Relaxed structures from a DFT study of interstitial O near the interface of amorphous Al2O3 on monolayer MoS2

They can include metastable forms and reference structures, such as a clean host or a free molecule. Learned potentials proposed many of the starting structures, and made any amorphous part.

A periodic cell (Al60H8Mo16O95S32), relaxed in r2SCAN+rVV10:
211
Lattice="12.6898 0 0 0 10.9897 0 0 0 19.6064" pbc="T T T"
S 3.97 1.475 1.539
S 2.382 4.192 1.543
S 5.559 4.212 1.538
S 11.903 4.209 1.547
S 0.789 6.973 1.533
S 4.001 6.971 1.497
S 7.151 6.968 1.541
S 10.293 6.983 1.543
S 2.4 9.732 1.517
S 5.566 9.723 1.538
S 0.768 1.477 1.636
S 7.144 1.477 1.553
S 10.307 1.478 1.568
S 8.734 4.218 1.556
S 8.726 9.724 1.554
S 11.842 9.726 1.563
Mo 11.875 0.548 3.135
Mo 2.396 0.556 3.106
Mo 5.552 0.562 3.104
Mo 8.72 0.56 3.12
Mo 0.799 3.327 3.138
Mo 3.969 3.301 3.104
Mo 7.141 3.307 3.11
Mo 10.322 3.312 3.123
Mo 2.425 6.043 3.05
Mo 11.876 6.048 3.09
Mo 5.556 6.05 3.087
Mo 8.728 6.053 3.106
Mo 0.789 8.838 3.065
Mo 3.979 8.79 3.076
Mo 7.143 8.805 3.1
Mo 10.298 8.8 3.127
S 0.836 6.984 4.524
S 3.973 6.964 4.638
S 7.131 6.97 4.648
S 2.389 9.69 4.619
S 0.795 1.472 4.677
S 3.968 1.471 4.662
S 7.129 1.478 4.674
S 10.303 1.481 4.684
S 5.551 4.224 4.66
S 8.725 4.223 4.676
S 2.401 4.256 4.66
S 11.905 4.252 4.667
S 10.307 6.967 4.669
S 5.548 9.712 4.652
S 8.712 9.717 4.682
S 11.902 9.7 4.679
O 0.99 7.002 5.996
H 1.776 10.681 6.59
H 8.183 7.057 6.77
H 8.921 2.232 7.132
H 3.101 2.381 7.314
O 11.228 3.582 7.334
O 2.129 2.691 7.354
O 2.161 10.971 7.426
O 10.437 9.202 7.62
O 11.5 6.619 7.675
O 8.397 6.964 7.712
O 12.218 0.709 7.807
O 4.605 2.103 7.769
O 9.318 1.728 7.85
O 0.639 8.998 7.865
O 6.54 4.616 7.997
O 3.744 4.847 8.094
Al 11.877 4.949 8.132
O 0.94 5.368 8.103
Al 0.655 7.201 8.144
Al 1.216 1.37 8.217
Al 11.126 2.094 8.172
Al 10.111 7.613 8.176
Al 11.872 9.94 8.206
O 2.629 7.645 8.283
Al 5.141 3.669 8.396
Al 2.396 9.436 8.45
O 4.439 9.961 8.415
Al 2.091 4.115 8.47
Al 7.01 6.136 8.604
O 5.505 7.195 8.569
Al 5.044 0.674 8.687
Al 3.839 6.48 8.746
O 6.711 1.145 9.122
O 0.364 2.805 9.205
Al 8.43 1.471 9.393
Al 5.411 8.79 9.354
O 2.244 1.157 9.65
O 10.748 1.989 9.935
O 11.432 4.889 9.858
O 9.988 7.302 9.885
O 0.128 7.372 9.923
O 11.895 9.968 9.99
O 9.248 0.098 10.143
O 5.15 3.455 10.19
O 2.519 3.804 10.153
O 6.776 9.412 10.227
O 2.057 9.708 10.223
O 7.489 6.252 10.306
O 4.743 0.605 10.499
O 3.594 6.219 10.508
Al 1.496 2.434 10.641
O 7.91 2.639 10.635
Al 11.664 3.338 10.673
Al 11.431 6.483 10.72
Al 11.107 0.349 10.804
Al 0.468 8.89 10.848
Al 3.011 0.195 10.941
Al 6.092 1.985 10.856
O 4.544 8.626 10.88
Al 3.883 4.512 11.1
Al 8.118 10.166 11.07
Al 8.826 7.21 11.302
O 0.045 0.979 11.384
Al 3.311 7.614 11.619
Al 5.52 10.012 11.736
O 0.383 3.305 11.829
Al 6.727 5.678 11.779
O 9.049 8.9 11.834
O 6.947 0.246 11.984
O 10.45 3.591 12.034
O 2.5 1.726 12.136
Al 8.733 3.191 12.061
O 10.134 6.299 12.085
O 1.649 7.985 12.108
O 12.466 5.77 12.231
O 5.208 5.032 12.285
O 11.938 8.476 12.279
O 3.8 10.404 12.419
O 10.527 10.899 12.491
O 5.759 2.348 12.622
O 2.764 4.451 12.632
O 7.6 4.384 12.681
O 7.631 6.866 12.733
Al 0.649 1.603 12.906
Al 10.44 9.175 12.994
Al 0.896 4.501 13.078
Al 10.842 5.014 13.076
Al 0.351 7.241 13.109
O 8.714 1.871 13.201
O 6.104 9.092 13.179
O 3.9 7.198 13.309
Al 6.976 1.315 13.612
Al 3.103 2.774 13.606
Al 10.216 1.122 13.701
Al 5.981 3.887 13.683
O 1.312 0.1 13.798
Al 3.049 10.893 13.871
Al 3.277 5.665 14.011
O 11.901 1.615 14.083
O 1.374 2.925 14.13
Al 8.006 5.803 14.098
O 1.448 5.949 14.139
Al 4.808 8.461 14.157
O 12.078 4.42 14.294
O 9.539 4.883 14.304
O 4.234 3.957 14.476
O 9.373 8.722 14.455
O 11.991 7.229 14.65
O 3.647 1.365 14.653
Al 7.39 9.207 14.746
O 6.773 2.689 14.819
O 6.453 5.326 14.806
O 6.851 10.973 14.796
O 3.554 9.558 14.931
O 11.621 9.826 14.914
Al 0.154 0.046 15.103
O 9.684 0.505 15.215
Al 12.498 2.91 15.376
O 5.928 8.305 15.491
Al 12.657 5.721 15.643
O 8.368 6.651 15.71
Al 10.038 7.202 15.743
O 3.541 5.939 15.816
Al 9.822 4.425 16.026
Al 12.444 8.456 15.976
Al 9.942 9.869 16.011
O 10.713 2.896 16.221
Al 4.341 4.409 16.236
O 1.044 9.719 16.241
O 0.411 1.376 16.259
Al 3.996 1.518 16.403
O 10.921 5.75 16.389
O 8.156 9.693 16.421
O 0.588 4.196 16.463
Al 2.788 9.602 16.513
Al 6.981 0.095 16.635
Al 6.936 2.831 16.584
Al 7.007 5.591 16.591
O 0.874 7.088 16.603
Al 9.764 1.475 16.677
O 3.271 3.096 16.815
O 8.251 4.21 16.776
O 10.802 8.422 16.765
O 5.65 1.394 16.883
O 8.075 1.515 17.139
O 5.822 4.167 17.052
Al 2.54 6.692 17.114
O 2.934 0.277 17.196
Al 5.48 8.152 17.185
O 3.546 8.215 17.328
O 10.497 0.079 17.476
Al 1.876 3.9 17.608
Al 1.276 0.847 17.673
O 6.239 6.73 17.682
O 5.855 9.867 17.675
H 11.235 10.947 18.093
O 2.5 5.373 18.22
H 5.315 10.326 18.326
O 1.421 2.432 18.536
H 0.429 9.924 18.805
O 0.348 10.878 18.766
H 1.066 2.411 19.441

A periodic cell (Al60H8Mo16O95S32), relaxed in r2SCAN+rVV10:
211
Lattice="12.6898 0 0 0 10.9897 0 0 0 19.6064" pbc="T T T"
S 3.82 1.515 1.529
S 7.005 1.516 1.533
S 10.17 1.517 1.549
S 2.229 4.239 1.541
S 5.413 4.232 1.506
S 8.588 4.259 1.533
S 11.764 4.262 1.537
S 0.633 7.022 1.498
S 3.832 7.003 1.507
S 7.024 7.018 1.507
S 10.164 7.023 1.53
S 2.224 9.771 1.511
S 5.435 9.775 1.506
S 8.59 9.765 1.536
S 0.62 1.526 1.621
S 11.718 9.76 1.56
Mo 5.445 6.069 3.046
Mo 3.837 8.867 3.043
Mo 2.24 0.598 3.094
Mo 5.414 0.601 3.084
Mo 8.58 0.601 3.101
Mo 11.738 0.593 3.124
Mo 3.827 3.346 3.09
Mo 6.995 3.345 3.089
Mo 0.654 3.367 3.131
Mo 10.175 3.356 3.1
Mo 2.215 6.087 3.052
Mo 8.587 6.096 3.083
Mo 11.756 6.108 3.076
Mo 0.64 8.839 3.073
Mo 7.001 8.846 3.078
Mo 10.158 8.842 3.111
S 3.842 7.008 4.506
S 3.827 1.512 4.643
S 5.411 4.268 4.643
S 11.752 4.3 4.643
S 0.659 7.014 4.635
S 6.99 7.009 4.629
S 10.168 7.006 4.65
S 2.244 9.726 4.605
S 5.406 9.754 4.633
S 0.651 1.514 4.674
S 6.989 1.518 4.655
S 10.16 1.526 4.664
S 2.254 4.296 4.656
S 8.581 4.266 4.653
S 11.758 9.742 4.666
S 8.569 9.757 4.663
O 3.869 7.035 5.981
H 1.869 10.664 6.589
H 8.252 7.029 6.774
H 8.99 2.212 7.137
H 3.155 2.371 7.313
O 11.288 3.579 7.342
O 2.182 2.679 7.352
O 2.209 10.95 7.447
O 10.481 9.198 7.639
O 11.593 6.64 7.692
O 8.458 6.938 7.716
O 12.275 0.695 7.824
O 4.655 2.083 7.773
O 9.382 1.728 7.871
O 0.689 8.95 7.85
O 6.591 4.598 8.018
O 3.797 4.82 8.112
Al 11.942 4.953 8.12
O 1.012 5.39 8.056
Al 1.274 1.359 8.22
Al 11.193 2.092 8.19
Al 10.168 7.605 8.185
Al 11.93 9.923 8.21
Al 0.725 7.199 8.309
Al 5.191 3.648 8.406
O 2.639 7.627 8.4
O 4.473 9.939 8.441
Al 2.143 4.106 8.468
Al 2.459 9.429 8.479
Al 7.062 6.122 8.613
O 5.562 7.184 8.592
Al 5.089 0.658 8.698
Al 3.9 6.463 8.73
O 6.759 1.125 9.127
O 0.418 2.806 9.197
Al 8.474 1.459 9.398
Al 5.46 8.773 9.377
O 2.301 1.161 9.656
O 11.508 4.896 9.856
O 10.039 7.285 9.894
O 10.812 1.985 9.953
O 0.172 7.372 10.008
O 11.949 9.953 9.997
O 9.299 0.094 10.154
O 5.188 3.43 10.2
O 2.549 3.812 10.161
O 6.827 9.4 10.243
O 2.092 9.72 10.245
O 7.543 6.24 10.317
O 4.794 0.594 10.509
O 3.664 6.203 10.51
Al 1.54 2.431 10.645
O 7.954 2.627 10.642
Al 11.707 3.347 10.684
Al 11.159 0.34 10.811
Al 11.466 6.471 10.752
Al 6.138 1.97 10.869
O 4.59 8.62 10.902
Al 0.519 8.912 10.905
Al 3.06 0.201 10.958
Al 3.93 4.5 11.104
Al 8.17 10.159 11.083
Al 8.869 7.205 11.315
O 0.106 0.956 11.392
Al 3.367 7.59 11.627
O 0.422 3.293 11.838
Al 6.773 5.667 11.788
O 9.104 8.894 11.846
Al 5.567 10.004 11.753
O 6.997 0.236 11.997
O 10.49 3.604 12.034
O 2.547 1.724 12.143
Al 8.777 3.183 12.067
O 10.179 6.301 12.106
O 1.709 7.979 12.133
O 5.257 5.013 12.293
O 12.508 5.762 12.252
O 11.999 8.487 12.321
O 3.851 10.407 12.433
O 10.577 10.893 12.501
O 5.808 2.335 12.635
O 2.809 4.441 12.642
O 7.649 4.376 12.691
O 7.675 6.858 12.743
Al 0.697 1.591 12.915
Al 10.489 9.173 13.02
Al 0.941 4.489 13.092
Al 10.886 5.01 13.097
Al 0.406 7.231 13.132
O 8.764 1.866 13.21
O 6.152 9.083 13.195
O 3.955 7.179 13.32
Al 7.025 1.306 13.625
Al 3.15 2.763 13.617
Al 10.262 1.112 13.714
Al 6.027 3.876 13.694
O 1.359 0.088 13.806
Al 3.096 10.878 13.887
Al 3.324 5.65 14.023
O 11.946 1.607 14.089
O 1.419 2.914 14.138
Al 8.05 5.795 14.11
O 1.496 5.937 14.152
Al 4.856 8.445 14.169
O 12.123 4.408 14.309
O 9.583 4.875 14.319
O 4.278 3.944 14.488
O 9.414 8.713 14.47
O 3.689 1.353 14.667
O 12.037 7.214 14.668
O 6.822 2.679 14.831
O 6.498 5.315 14.817
Al 7.435 9.199 14.761
O 6.897 10.964 14.809
O 3.601 9.542 14.943
O 11.662 9.815 14.926
Al 0.201 0.03 15.111
O 9.726 0.495 15.225
Al 12.542 2.896 15.388
O 5.974 8.294 15.505
Al 0.01 5.707 15.663
O 8.41 6.641 15.724
O 3.587 5.927 15.826
Al 10.079 7.19 15.763
Al 9.864 4.412 16.041
Al 12.487 8.442 15.993
Al 9.984 9.859 16.028
O 10.755 2.883 16.233
O 1.09 9.702 16.243
O 0.455 1.36 16.267
Al 4.381 4.395 16.251
Al 4.039 1.502 16.417
O 10.963 5.737 16.407
O 8.2 9.684 16.436
O 0.631 4.181 16.479
Al 2.833 9.585 16.524
Al 7.024 0.084 16.65
Al 6.979 2.819 16.596
Al 7.049 5.578 16.602
O 0.918 7.072 16.621
Al 9.807 1.462 16.69
O 3.312 3.079 16.827
O 8.293 4.199 16.789
O 10.846 8.41 16.779
O 5.693 1.382 16.894
O 5.864 4.154 17.063
Al 2.586 6.677 17.126
O 2.974 0.261 17.209
O 8.118 1.504 17.153
Al 5.524 8.139 17.198
O 3.591 8.201 17.341
O 10.536 0.065 17.488
Al 1.92 3.883 17.623
Al 1.316 0.831 17.683
O 6.279 6.715 17.694
O 5.898 9.854 17.688
H 11.288 10.932 18.091
O 2.554 5.354 18.227
H 5.374 10.303 18.359
O 1.472 2.413 18.551
O 0.354 10.872 18.754
H 0.473 9.929 18.872
H 1.046 2.401 19.426

A periodic cell (Al60H8Mo16O95S32), relaxed in r2SCAN+rVV10:
211
Lattice="12.6898 0 0 0 10.9897 0 0 0 19.6064" pbc="T T T"
S 3.751 1.624 1.544
S 6.921 1.622 1.546
S 10.093 1.621 1.55
S 5.335 4.364 1.543
S 8.507 4.367 1.541
S 11.689 4.368 1.539
S 0.582 7.12 1.526
S 3.76 7.108 1.533
S 6.921 7.114 1.545
S 10.084 7.125 1.537
S 2.175 9.86 1.549
S 5.34 9.863 1.542
S 8.505 9.864 1.544
S 0.554 1.633 1.621
S 2.159 4.365 1.566
S 11.65 9.86 1.563
Mo 2.171 0.708 3.106
Mo 5.335 0.703 3.103
Mo 8.504 0.703 3.103
Mo 11.666 0.696 3.121
Mo 0.574 3.474 3.137
Mo 3.753 3.452 3.111
Mo 6.923 3.454 3.106
Mo 10.099 3.464 3.102
Mo 2.169 6.207 3.094
Mo 5.336 6.192 3.101
Mo 8.509 6.196 3.097
Mo 11.681 6.209 3.081
Mo 0.565 8.944 3.092
Mo 3.765 8.935 3.096
Mo 6.924 8.95 3.103
Mo 10.083 8.948 3.114
S 11.673 4.408 4.648
S 0.575 7.116 4.65
S 2.164 9.84 4.624
S 0.573 1.621 4.677
S 3.754 1.615 4.66
S 6.92 1.621 4.666
S 10.09 1.632 4.656
S 2.174 4.393 4.672
S 5.339 4.365 4.667
S 8.511 4.369 4.665
S 3.755 7.11 4.659
S 6.922 7.114 4.657
S 10.096 7.112 4.653
S 5.337 9.861 4.661
S 8.501 9.865 4.672
S 11.678 9.852 4.671
H 2.097 10.788 6.545
H 8.271 6.99 6.775
H 8.746 1.538 6.986
O 11.265 3.426 7.257
H 3.196 2.306 7.367
O 2.23 2.655 7.381
O 2.188 0.001 7.49
O 11.533 6.448 7.709
O 8.502 6.872 7.709
O 10.502 9.082 7.663
O 12.24 0.619 7.81
O 9.286 1.463 7.775
O 4.736 2.085 7.763
O 2.396 6.967 7.939
O 0.645 8.831 7.895
Al 11.02 1.931 8.023
O 6.737 4.531 8.005
O 3.967 4.838 8.008
O 0.938 5.208 8.01
O 3.313 8.179 8.023
Al 1.198 1.408 8.248
Al 11.913 4.714 8.169
Al 0.528 7.021 8.243
Al 10.165 7.494 8.204
Al 11.897 9.867 8.245
O 5.03 10.012 8.212
Al 2.312 4.177 8.326
Al 5.315 3.629 8.382
Al 2.205 9.509 8.469
Al 5.308 0.674 8.64
Al 7.161 6.047 8.639
O 5.713 7.133 8.581
Al 4.031 6.493 8.654
O 6.881 1.235 9.192
O 0.373 2.735 9.249
Al 5.617 8.786 9.285
Al 8.627 1.497 9.482
O 2.22 1.142 9.687
O 10.59 1.948 9.774
O 11.48 4.701 9.894
O 10.072 7.201 9.914
O 2.652 3.882 10.032
O 0.142 7.266 9.979
O 11.969 9.936 10.034
O 9.288 0.007 10.213
O 5.26 3.478 10.188
O 2.054 9.689 10.22
O 7.609 6.186 10.347
O 6.905 9.316 10.335
O 4.832 0.599 10.438
O 3.705 6.261 10.417
Al 1.659 2.57 10.588
O 8.025 2.647 10.719
Al 11.748 3.046 10.685
Al 11.465 6.288 10.739
Al 11.017 0.25 10.822
O 4.588 8.683 10.757
Al 3.115 0.22 10.909
Al 6.21 2 10.853
Al 0.491 8.802 10.903
Al 3.998 4.553 11.055
Al 8.202 10.092 11.194
Al 8.921 7.157 11.348
O 12.405 1.216 11.396
Al 3.412 7.639 11.557
Al 5.594 9.986 11.692
O 0.537 3.334 11.8
Al 6.818 5.655 11.811
O 9.184 8.826 11.908
O 7.013 0.222 12.018
O 2.545 1.723 12.08
O 10.565 3.446 12.097
O 10.181 6.155 12.091
O 1.729 7.925 12.067
Al 8.821 3.175 12.15
O 5.277 5.048 12.288
O 12.526 5.729 12.254
O 12.04 8.464 12.348
O 3.856 10.395 12.372
O 5.808 2.332 12.619
O 2.861 4.433 12.574
O 10.526 10.843 12.551
O 7.656 4.357 12.734
Al 0.657 1.65 12.849
O 7.715 6.835 12.779
Al 0.993 4.492 13.08
Al 10.926 4.912 13.101
Al 0.444 7.19 13.122
Al 10.558 9.147 13.119
O 3.983 7.198 13.248
O 6.158 9.07 13.157
O 8.752 1.845 13.272
Al 7.013 1.278 13.627
Al 3.174 2.748 13.571
O 1.328 0.09 13.68
Al 10.268 1.106 13.73
Al 6.035 3.856 13.697
Al 3.072 10.86 13.819
Al 3.388 5.649 13.957
O 11.96 1.594 14.102
O 1.45 2.908 14.108
Al 8.075 5.742 14.129
O 1.558 5.93 14.109
Al 4.874 8.441 14.137
O 12.167 4.388 14.323
O 9.606 4.798 14.323
O 4.285 3.93 14.46
O 9.427 8.656 14.524
O 3.686 1.321 14.614
O 12.078 7.18 14.661
O 6.79 2.644 14.837
O 6.506 5.288 14.827
Al 7.452 9.171 14.765
O 6.913 10.93 14.814
O 3.599 9.531 14.88
O 11.668 9.777 14.86
Al 0.203 0.02 15.036
O 9.761 0.468 15.249
Al 12.568 2.873 15.393
O 5.983 8.277 15.482
Al 0.012 5.682 15.678
O 8.432 6.575 15.749
O 3.638 5.938 15.765
Al 10.077 7.178 15.792
Al 12.515 8.417 15.961
Al 9.87 4.383 16.058
O 1.11 9.681 16.145
Al 9.989 9.84 16.058
O 0.489 1.324 16.234
Al 4.383 4.387 16.232
O 10.776 2.861 16.257
Al 4.051 1.472 16.366
O 10.97 5.718 16.41
O 0.648 4.158 16.488
Al 2.844 9.566 16.468
O 8.207 9.653 16.452
Al 6.973 2.784 16.6
Al 7.05 5.537 16.612
O 0.944 7.045 16.612
Al 7.03 0.053 16.656
Al 9.82 1.44 16.711
O 3.322 3.045 16.774
O 8.294 4.154 16.797
O 10.888 8.4 16.776
O 5.693 1.345 16.885
O 5.858 4.124 17.061
Al 2.625 6.657 17.072
O 2.991 0.23 17.168
O 8.122 1.472 17.154
Al 5.533 8.117 17.177
O 3.605 8.191 17.295
O 10.543 0.037 17.513
Al 1.957 3.85 17.604
Al 1.345 0.808 17.657
O 6.282 6.693 17.681
O 5.908 9.824 17.687
H 11.314 10.893 18.094
O 2.646 5.318 18.154
H 5.357 10.275 18.336
O 1.515 2.383 18.537
O 0.372 10.843 18.707
H 0.553 9.936 18.957
H 1.065 2.368 19.403

A periodic cell (Al60H8Mo16O95S32, charge +1, net moment 1 μB), relaxed in r2SCAN+rVV10:
211
Lattice="12.6898 0 0 0 10.9897 0 0 0 19.6064" pbc="T T T"
S 3.975 1.483 1.543
S 2.388 4.2 1.545
S 5.564 4.221 1.543
S 0.794 6.981 1.541
S 4.006 6.98 1.501
S 7.155 6.977 1.545
S 10.298 6.991 1.548
S 2.405 9.741 1.522
S 5.571 9.732 1.545
S 0.773 1.483 1.639
S 7.149 1.484 1.56
S 10.312 1.486 1.573
S 8.738 4.227 1.562
S 11.907 4.218 1.552
S 8.73 9.732 1.56
S 11.848 9.736 1.567
Mo 2.401 0.564 3.109
Mo 5.555 0.571 3.109
Mo 8.725 0.568 3.125
Mo 11.88 0.556 3.14
Mo 0.804 3.336 3.14
Mo 3.975 3.31 3.107
Mo 7.145 3.316 3.114
Mo 10.325 3.32 3.127
Mo 2.431 6.051 3.053
Mo 5.561 6.059 3.09
Mo 8.732 6.062 3.11
Mo 11.879 6.056 3.095
Mo 0.794 8.848 3.069
Mo 3.984 8.798 3.08
Mo 7.148 8.812 3.105
Mo 10.303 8.808 3.129
S 0.844 6.994 4.527
S 3.978 6.972 4.641
S 2.394 9.699 4.622
S 0.801 1.483 4.678
S 3.972 1.481 4.664
S 7.133 1.487 4.677
S 10.309 1.49 4.686
S 5.556 4.234 4.662
S 8.729 4.232 4.678
S 2.406 4.265 4.66
S 11.91 4.259 4.667
S 7.135 6.977 4.652
S 10.312 6.976 4.671
S 5.551 9.72 4.655
S 8.719 9.724 4.683
S 11.906 9.707 4.681
O 0.999 7.022 5.999
H 1.808 10.707 6.585
H 8.199 7.065 6.777
H 8.902 2.182 7.111
H 3.108 2.397 7.321
O 11.231 3.593 7.327
O 2.168 0.005 7.433
O 2.133 2.713 7.355
O 11.503 6.641 7.668
O 8.41 6.982 7.721
O 10.447 9.232 7.686
O 12.222 0.726 7.798
O 9.316 1.721 7.848
O 4.601 2.125 7.76
O 0.654 9.017 7.866
O 6.558 4.634 8
O 3.768 4.877 8.068
Al 11.879 4.967 8.12
O 0.941 5.384 8.09
Al 0.666 7.217 8.136
Al 1.214 1.394 8.212
Al 11.118 2.104 8.162
Al 10.117 7.619 8.197
Al 11.909 9.97 8.208
O 2.636 7.66 8.287
Al 5.157 3.686 8.386
Al 2.125 4.16 8.432
O 4.434 9.972 8.42
Al 2.415 9.454 8.454
Al 7.024 6.153 8.615
O 5.522 7.217 8.569
Al 5.039 0.691 8.676
Al 3.86 6.504 8.741
O 6.707 1.148 9.101
O 0.341 2.803 9.217
Al 8.416 1.469 9.387
Al 5.419 8.807 9.361
O 2.231 1.172 9.651
O 11.429 4.902 9.845
O 10.724 1.988 9.927
O 9.995 7.315 9.902
O 0.123 7.388 9.913
O 11.922 10.01 10.013
O 9.228 0.089 10.148
O 2.525 3.845 10.122
O 5.15 3.468 10.181
O 6.779 9.414 10.248
O 2.052 9.729 10.229
O 7.498 6.263 10.319
O 4.739 0.635 10.484
O 3.615 6.225 10.498
Al 1.528 2.484 10.614
O 7.899 2.627 10.64
Al 11.647 3.347 10.647
Al 11.435 6.488 10.726
Al 11.01 0.346 10.798
Al 3.023 0.212 10.937
Al 6.08 1.993 10.855
O 4.54 8.636 10.881
Al 0.493 8.876 10.866
Al 3.897 4.524 11.095
Al 8.117 10.156 11.107
Al 8.836 7.216 11.327
O 12.674 0.979 11.378
Al 3.329 7.603 11.623
O 0.366 3.26 11.814
Al 6.732 5.683 11.788
Al 5.522 10.001 11.755
O 9.068 8.903 11.865
O 6.939 0.239 12.001
O 10.444 3.589 12.019
O 2.48 1.727 12.113
Al 8.724 3.188 12.063
O 10.149 6.298 12.093
O 1.662 7.968 12.099
O 12.482 5.745 12.212
O 5.209 5.037 12.287
O 11.954 8.467 12.275
O 3.811 10.425 12.413
O 10.51 10.898 12.495
O 5.742 2.347 12.622
O 2.764 4.43 12.614
O 7.593 4.379 12.683
O 7.64 6.862 12.749
Al 0.666 1.594 12.91
Al 10.476 9.178 13.047
Al 0.895 4.48 13.078
Al 10.836 5.002 13.077
Al 0.365 7.216 13.103
O 8.706 1.87 13.207
O 6.099 9.074 13.191
O 3.903 7.183 13.311
Al 6.964 1.308 13.619
Al 3.113 2.763 13.596
Al 10.207 1.122 13.708
Al 5.977 3.884 13.685
O 1.31 0.081 13.769
Al 3.051 10.871 13.873
Al 3.279 5.647 14.01
O 11.902 1.602 14.067
O 1.377 2.91 14.115
Al 8 5.792 14.113
O 1.454 5.927 14.128
Al 4.809 8.434 14.173
O 12.077 4.402 14.283
O 9.533 4.87 14.304
O 4.225 3.951 14.473
O 9.364 8.7 14.479
O 3.638 1.352 14.646
O 12 7.207 14.632
O 6.761 2.68 14.821
O 6.444 5.317 14.813
Al 7.384 9.195 14.758
O 11.614 9.796 14.848
O 6.848 10.961 14.802
O 3.546 9.535 14.926
Al 0.144 0.023 15.078
O 9.688 0.489 15.217
Al 12.486 2.893 15.374
O 5.927 8.291 15.506
Al 12.651 5.705 15.641
O 8.358 6.631 15.73
O 3.538 5.928 15.816
Al 10.019 7.195 15.758
Al 9.812 4.415 16.028
Al 12.443 8.432 15.952
Al 9.926 9.856 16.02
O 0.4 1.351 16.241
O 10.705 2.883 16.211
Al 4.335 4.397 16.238
O 1.027 9.705 16.213
Al 3.987 1.504 16.399
O 10.915 5.742 16.383
O 8.148 9.683 16.435
O 0.58 4.178 16.454
Al 2.773 9.583 16.507
Al 6.97 0.083 16.644
Al 6.928 2.818 16.587
Al 6.997 5.576 16.605
O 0.87 7.072 16.594
Al 9.757 1.464 16.679
O 3.262 3.082 16.809
O 8.243 4.194 16.78
O 10.813 8.419 16.754
O 5.64 1.381 16.884
O 8.068 1.502 17.141
O 5.813 4.153 17.058
Al 2.534 6.677 17.113
O 2.92 0.261 17.183
Al 5.471 8.14 17.199
O 3.534 8.204 17.331
O 10.498 0.066 17.47
Al 1.867 3.886 17.601
Al 1.263 0.833 17.661
O 6.226 6.716 17.697
O 5.846 9.857 17.685
H 11.229 10.931 18.097
O 2.487 5.357 18.22
H 5.289 10.324 18.317
O 1.406 2.417 18.525
H 0.414 9.903 18.776
O 0.351 10.859 18.763
H 1.043 2.398 19.426
